Calculated properties

LDA gives an Ag atom occupying a Mg lattice site (Ag_{Mg}) in Mg4Pd3In intermetallic [#123] (1/16 substitution) (remark: doubtful: it includes the strain energy of another functional's geometry) a substitution energy of 0.69 eV.
HSE06 predicts that a neutral Al vacancy (site 4 of 7) in Al7P2As3Sb2 [R3m] (56-atom cell, from the pure elements) (remark: doubtful: it includes the strain energy of another functional's geometry) has an energy of formation of 4.52 eV.
r2SCAN predicts that the (10-10) surface of BaZrO3 [R-3c] (3.4 Å film) has a valence band maximum below the vacuum level of 5.71 eV.
r²SCAN+SOC predicts that a neutral Pt-on-Ca antisite in CaPtAl [Pbcm] (24-atom cell) has a DOS near E_F (about ±0.4 eV) of 0.408 states/eV per atom.